| compound | space group | functional | no | refractive index for polarisation parallel to the c-axis |
|---|---|---|---|---|
| Ba4Br6O | P63mc | r2SCAN | 1.818 | 1.825 |